DFT results

model ruthenium native oxide, disordered RuO2 on Ru(0001), OH density 3.8 per nm², reaction [C4H9S]* + Hf(NMe2)4 → NMe2* + [C4H9S]Hf(NMe2)3 (Hf(NMe2)4 = tetrakis(dimethylamido)hafnium) at a full inhibitor layer of butanethiol (bound by BuSH + OH* → C4H9S* + H2O; 3.8 per nm²), less one molecule per cell,, 1.57 nm² cell, gas at 10 Pa
functional: transition-state theory on r2SCAN+rVV10
remark: not checked against measurements; from a constrained structure, not a true saddle; its electronic state is in doubt; one patch of a glass that a learned potential made; the reference layer relaxed to a lower form; the true top may be higher; with estimated vibrations
log10 of the probability of reaction per gas-surface collision at 250 °C: -9.7

TiN (100), bare, reaction Ru(tmm)(CO)3 → Ru(tmm)(CO)2* + CO* (Ru(tmm)(CO)3 = tricarbonyl(trimethylenemethane)ruthenium) at a full inhibitor layer of butanoic acid (bound by nPrCOOH → C4H7O2* + ½ H2; 5.6 per nm²), 1.78 nm² cell, gas at 10 Pa
functional: transition-state theory on r2SCAN+rVV10
remark: not checked against measurements; from a constrained structure, not a true saddle; with estimated vibrations
log10 of the probability of reaction per gas-surface collision at 250 °C: -47.4

bare Mo(110) surface, reaction [C4H9O3P]H* + MoF6 → [C4H9O3P]MoF5* + HF at a full inhibitor layer of butylphosphonic acid (bound by BuPO3H2 → PC4H10O3* + ½ H2; 5.9 per nm²), 1.54 nm² cell, gas at 10 Pa
functional: transition-state theory on rev-vdW-DF2//r2SCAN+rVV10
remark: not checked against measurements; each molecule is taken to wait as the bound ion; from a constrained structure, not a true saddle; its electronic state is in doubt; with estimated vibrations
log10 of the probability of reaction per gas-surface collision at 400 °C: -30.4

bare Ru(0001), reaction [C2H3O2]* + Ru(PhEt)(Et-chd) → [C2H3O2]Ru(PhEt)* + Et-chd (Ru(PhEt)(Et-chd) = (1-ethyl-1,4-cyclohexadiene)(ethylbenzene)ruthenium) at a full inhibitor layer of acetic acid (bound by AcOH → C2H3O2* + ½ H2; 7.6 per nm²), less one molecule per cell,, 1.57 nm² cell, gas at 10 Pa
functional: transition-state theory on r2SCAN+rVV10
remark: not checked against measurements; from a constrained structure, not a true saddle; with estimated vibrations
log10 of the probability of reaction per gas-surface collision at 250 °C: -20.9

amorphous HfO2 film surface with an areal OH density of 6.7/nm², reaction O-H* + HfCl4 → O-HfCl3* + HCl at a full inhibitor layer of aniline (bound by aniline + OH* → C6H6N* + H2O; 4.2 per nm²), less one molecule per cell,, 1.19 nm² cell, gas at 10 Pa
functional: transition-state theory on ωB97M-V//r2SCAN+rVV10
remark: not checked against measurements; from a constrained structure, not a true saddle; one patch of a glass that a learned potential made; the top may be a constrained point on the way into the layer; with estimated vibrations
log10 of the probability of reaction per gas-surface collision at 250 °C: -0.1

a-Si3N4 with 4.3 NH2/nm² and 4.3 NH/nm², reaction N-H* + Ru(dmpd)2 → N-Ru(dmpd)* + Hdmpd (Ru(dmpd)2 = bis(2,4-dimethylpentadienyl)ruthenium), 1.16 nm² cell, gas at 10 Pa
functional: transition-state theory on optB88-vdW//r2SCAN+rVV10
remark: r2SCAN+rVV10 missed its lab check on sticking probabilities; its edge-sharing tetrahedra may be unusually reactive; one patch of a glass that a learned potential made; the slab has a lower form
log10 of the probability of reaction per gas-surface collision at 250 °C: -6.7

amorphous SiO2 with 4.1 OH per nm², reaction [C2H3O2]* + Ru(cymene)(chd) → [C2H3O2]Ru(cymene)* + chd (Ru(cymene)(chd) = (1,3-cyclohexadiene)(p-cymene)ruthenium) at a full inhibitor layer of acetic acid (bound by AcOH + OH* → C2H3O2* + H2O; 3.4 per nm²), 1.45 nm² cell, gas at 10 Pa
functional: transition-state theory on HSE06-D3(BJ)//r2SCAN+rVV10
remark: not checked against measurements; from a constrained structure, not a true saddle; one patch of a glass that a learned potential made; the products lie above the transition state; the slab has a lower form; with estimated vibrations
log10 of the probability of reaction per gas-surface collision at 250 °C: -30.9

bare amorphous Al2O3, reaction Mo(PhEt)2 → Mo(PhEt)* + PhEt (Mo(PhEt)2 = bis(ethylbenzene)molybdenum), 1.11 nm² cell, gas at 10 Pa
functional: transition-state theory on r2SCAN+rVV10
remark: this method missed its lab check on sticking probabilities; a lower path may exist; from a constrained structure, not a true saddle; one patch of a glass that a learned potential made; with estimated vibrations
log10 of the probability of reaction per gas-surface collision at 250 °C: -6.0

4H-SiC(0001), with one H on each top Si atom, reaction Mo(PhEt)2 → Mo(PhEt)* + PhEt (Mo(PhEt)2 = bis(ethylbenzene)molybdenum), 0.98 nm² cell, gas at 10 Pa
functional: transition-state theory on optB88-vdW//r2SCAN+rVV10
remark: r2SCAN+rVV10 missed its lab check on sticking probabilities; a lower path may exist; a structure isn't fully relaxed; on the hexagonally stacked one of this polytype's two terraces
log10 of the probability of reaction per gas-surface collision at 250 °C: -16.5

bare Co(0001), reaction [C4H9S]* + CoCp2 → C5H5* + [C4H9S]Co(C5H5) (CoCp2 = bis(cyclopentadienyl)cobalt) at a full inhibitor layer of butanethiol (bound by BuSH → C4H9S* + ½ H2; 6.1 per nm²), 1.47 nm² cell, gas at 10 Pa
functional: transition-state theory on optB88-vdW//r2SCAN+rVV10
remark: not checked against measurements; a structure isn't fully relaxed; an inhibitor lifts off the surface, over an unknown barrier; from a constrained structure, not a true saddle; with estimated vibrations
log10 of the probability of reaction per gas-surface collision at 250 °C: -47.1

hydroxylated (0001) surface of hexagonal La2O3 with 10.0 OH groups per nm², reaction [C6H6N]* + MoCl5 → Cl* + [C6H6N]MoCl4 at a full inhibitor layer of aniline (bound by aniline + OH* → C6H6N* + H2O; 3.3 per nm²), 1.20 nm² cell, gas at 10 Pa
functional: transition-state theory on HSE06-D3(BJ)//r2SCAN+rVV10
remark: not checked against measurements; from a constrained structure, not a true saddle; the constraint may raise the top; the slab has a lower form; the surface has many forms, and lower ones may exist; with estimated vibrations
log10 of the probability of reaction per gas-surface collision at 400 °C: -0.8